DFT results

Compound & Space group & Functional & Result \\
\hline
Ta$_2$NbRh$_3$ & P4/mmm & r2SCAN & distance between the nearest tantalum and rhodium atoms 2.76 Å; distance between the nearest niobium and rhodium atoms 2.80 Å \\
EuBr$_2$·H$_2$O & Pnma & r2SCAN & distance between the nearest oxygen and hydrogen atoms 0.97 Å; distance between the nearest europium and oxygen atoms 2.65 Å; distance between the nearest hydrogen and bromine atoms 2.69 Å \\
Ca3Fe4V6O24 & P-1 & r²SCAN+U & distance between the nearest vanadium and oxygen atoms 1.63 Å; distance between the nearest iron and oxygen atoms 1.89 Å; distance between the nearest calcium and oxygen atoms 2.22 Å \\
Ti$_2$Rh$_5$Sn & Pbam & r2SCAN & distance between the nearest titanium and rhodium atoms 2.55 Å; distance between the nearest rhodium and tin atoms 2.67 Å \\
Sr2Al2SiO7 & P21 & r2SCAN & distance between the nearest silicon and oxygen atoms 1.60 Å; distance between the nearest aluminum and oxygen atoms 1.71 Å; distance between the nearest strontium and oxygen atoms 2.46 Å \\
Pd$_8$Al$_{21}$ & I4$_1$/a & r2SCAN & distance between the nearest palladium and aluminum atoms 2.54 Å \\
Y4PdZn2Al & R-3m & r2SCAN & distance between the nearest yttrium and palladium atoms 2.99 Å; distance between the nearest yttrium and zinc atoms 3.02 Å; distance between the nearest yttrium and aluminum atoms 3.11 Å \\
CH$_4$S & C2/c & r²SCAN+rVV10 & distance between the nearest carbon and hydrogen atoms 1.09 Å; closest S–S contact distance 2.10 Å \\
RbHg$_2$ & Imma & r2SCAN & closest Hg–Hg contact distance 3.12 Å; distance between the nearest rubidium and mercury atoms 3.70 Å \\
ScIr$_2$PdB & P4/mmm & r2SCAN & distance between the nearest iridium and boron atoms 2.06 Å; distance between the nearest palladium and boron atoms 2.09 Å; distance between the nearest scandium and palladium atoms 2.92 Å \\
Ba$_2$PrPaO$_6$ & P2$_1$/c & r2SCAN & distance between the nearest protactinium and oxygen atoms 2.18 Å; distance between the nearest praseodymium and oxygen atoms 2.40 Å; distance between the nearest barium and oxygen atoms 2.67 Å \\
C$_{16}$H$_{15}$ClN$_2$OS & P-1 & r²SCAN+rVV10 & distance between the nearest hydrogen and nitrogen atoms 1.02 Å; distance between the nearest carbon and hydrogen atoms 1.08 Å; distance between the nearest carbon and oxygen atoms 1.23 Å; distance between the nearest carbon and nitrogen atoms 1.33 Å; closest C–C contact distance 1.38 Å; distance between the nearest carbon and sulfur atoms 1.67 Å \\
ScHf2Al2 & P4/mbm & r2SCAN & closest Al–Al contact distance 2.63 Å; distance between the nearest hafnium and aluminum atoms 2.79 Å; distance between the nearest scandium and aluminum atoms 3.06 Å \\
ZrRh2 & Pnma & r2SCAN & distance between the nearest zirconium and rhodium atoms 2.68 Å \\
C12H16N4O6S & P21 & r²SCAN+rVV10 & distance between the nearest hydrogen and oxygen atoms 0.98 Å; distance between the nearest carbon and hydrogen atoms 1.08 Å; distance between the nearest carbon and oxygen atoms 1.24 Å; distance between the nearest carbon and nitrogen atoms 1.31 Å; distance between the nearest carbon and sulfur atoms 1.74 Å \\
NaPdUSe$_3$ & Cmcm & r2SCAN & distance between the nearest palladium and selenium atoms 2.51 Å; distance between the nearest uranium and selenium atoms 2.82 Å; distance between the nearest sodium and selenium atoms 3.14 Å \\
La$_5$In$_2$Ga & Pbam & r2SCAN & distance between the nearest lanthanum and gallium atoms 3.11 Å; distance between the nearest lanthanum and indium atoms 3.32 Å \\
Zr$_2$Cu$_3$ & P4/nmm & r2SCAN & closest Cu–Cu contact distance 2.62 Å; distance between the nearest zirconium and copper atoms 2.71 Å \\
Sr$_3$CuMnO$_6$ & C2/c & r²SCAN+U & distance between the nearest manganese and oxygen atoms 1.91 Å; distance between the nearest copper and oxygen atoms 2.00 Å; distance between the nearest strontium and oxygen atoms 2.45 Å \\
BiBS3O12 & C2/c & r2SCAN & distance between the nearest sulfur and oxygen atoms 1.43 Å; distance between the nearest boron and oxygen atoms 1.45 Å; distance between the nearest bismuth and oxygen atoms 2.35 Å \\
C$_{14}$H$_{14}$CdN$_2$O$_5$S$_2$ & C2/c & r²SCAN+rVV10 & distance between the nearest hydrogen and oxygen atoms 0.98 Å; distance between the nearest hydrogen and carbon atoms 1.08 Å; distance between the nearest carbon and oxygen atoms 1.26 Å; distance between the nearest nitrogen and carbon atoms 1.34 Å; closest C–C contact distance 1.38 Å; distance between the nearest carbon and sulfur atoms 1.74 Å \\
Mg$_4$Ni$_5$Bi$_4$ & R3m & r2SCAN & distance between the nearest magnesium and nickel atoms 2.60 Å; distance between the nearest nickel and bismuth atoms 2.64 Å \\
Fe$_3$IrPt$_2$ & P4/mmm & r2SCAN & distance between the nearest iron and iridium atoms 2.60 Å; distance between the nearest iron and platinum atoms 2.66 Å \\
C$_9$H$_{18}$N$_4$O$_2$ & P-1 & r²SCAN+rVV10 & distance between the nearest hydrogen and nitrogen atoms 1.01 Å; distance between the nearest carbon and hydrogen atoms 1.09 Å; distance between the nearest carbon and oxygen atoms 1.23 Å \\